First-principles data

compound & symmetry & functional & volume [Å³ per atom] \\
\hline
Sc2PSbO8 & Cmmm & GGA-PBEsol & 10.6 \\